ωB97M-V//ωB97X-D3(BJ) run on the gas-phase dissociative electron attachment e⁻ + MoH3 → MoH2 + H⁻ (remark: not checked against measurements) finished: reaction threshold energy from thermochemistry at 0 K = 1.69 eV
PBEsol ΔSCF on r²SCAN+rVV10 geometries run on Ir(111) (clean surface), C atom (bonded to 3 C and Ru; one of 2 alike) of intact adsorbed Ru(EtCp)2, coverage 0.98 per nm² (remark: its lab check passed, but had no case like this; partly dissociated, with a bond stretched by over 18%; at best metastable, as a reacted form is lower; the hole is probably overscreened in this small cell; a charge-transfer final state, so the main line may lie higher) finished: C 1s binding energy (referenced to the Fermi level, calibrated to one measured line) = 285.40 eV
r²SCAN+rVV10 run on Al adatom on free-standing monolayer 2H-MoS₂ (remark: depends on the cell's size; a carrier spreads over the cell; such values missed their lab check) finished: E(+/0) - E_VBM = 1.33 eV, E_CBM - E(+/0) = 0.43 eV, CTL (+1/0) w.r.t. vacuum = -4.83 eV
optB88-vdW//rev-vdW-DF2 run on CH3NHCH2CH2N(CH3)CH3 adsorbed on Ni/Si-terminated NiSi(111) (remark: the same calculation in rev-vdW-DF2 missed its lab check) finished: adsorption energy ΔE_ads (exothermic negative) = -1.89 eV, E_form (ref. CH₄(g), NH₃(g), H₂(g)) = 3.07 eV
rev-vdW-DF2 run on splitting of Nb(CO)₂* into Nb(CO)* and CO* on the NbSi₂(101̄2) surface with silicon as the outermost layer (remark: the barrier may be too low, as DFT didn't follow the whole path) finished: Nb-C bond length in the transition state (breaking bond) = 3.07 angstrom, TS imaginary mode frequency with a frozen slab (absolute value) = 45 cm⁻¹, net Bader charge of the adsorbate at the transition state = -0.03 e, zero-point vibrational energy correction to the forward reaction barrier = -0.01 eV
r²SCAN ΔSCF run on ZnGaInO₄ [P2/m], nearest-neighbor Al_Zn–Va_In pair, Ga and Zn ordered in rows, charge -2, on the In site with 6 O at 2.15 to 2.21 Å, atom: O with 1 Zn at 1.88 Å and 2 In at 2.06 Å, 2.4 Å from the defect (remark: such values missed their lab check) finished: O 1s core-level shift relative to the same site in the perfect crystal = -1.59 eV, O 1s core-level binding energy shift relative to the average over O sites in the perfect crystal = -1.82 eV, initial-state component of the oxygen 1s XPS chemical shift, referenced to the same crystallographic site in the defect-free host = -1.72 eV, final-state contribution to the O 1s core-level shift relative to the same site in the perfect crystal = 0.13 eV
PBE0-D3(BJ) run on gas-phase reaction Hf(CH3)2Cp2 → Hf(CH3)Cp2 + CH3 (remark: not checked against measurements) finished: enthalpy of reaction at 298 K = 273.9 kJ/mol, ΔS at 298 K and 1 bar = 172 J/(mol K)
ωB97X-D3(BJ) run on gaseous SnF(OH)3, name: fluorotrihydroxotin finished: Sn-F internuclear distance = 1.911 angstrom, center–ligand internuclear distance R(Sn–O) = 1.927 angstrom, smallest F–Sn–O bond angle = 104 degrees, largest F–Sn–O bond angle = 110 degrees, narrowest O–Sn–O angle = 107 degrees, largest ∠O–Sn–O = 113 degrees